Q: What does SCAN give for SnGe12Pb3 [Pm] (remark: doubtful: it includes the strain energy of another functional's geometry)?
A: The E_form is 0.12 eV per atom.

Q: What does SCAN give for In5N2As3 [No. 160]?
A: The density of states within about 0.2 eV of the Fermi energy is 0.094 states/eV per atom.

Task: estimate the r2SCAN result for Li4RhO4 [No. 87].
Answer: crystal density 3.469 g/cm3, mean distance to the closest neighbouring atom 1.915 angstrom, lattice parameter a 7.280 angstrom, cell length c 3.516 angstrom and mean Rh-site bond distance (CN = 4) 1.907 angstrom

Q: What does r2SCAN+rVV10 give for ordered SbScSe1.5Te1.5 [No. 160] (-1% biaxial strain in the (0001) plane)?
A: The computed lowest direct band-gap energy E_dir is 0.790 eV.